Computed values

Crystal	Symmetry	Theory	Remark	ΔE (vs. P63/mmc phase) [meV per atom]
Ti2CAs	#160	r²SCAN	-	63.67
Sc2GeTe	#166	HSE	doubtful: it includes the strain energy of another functional's geometry	23.41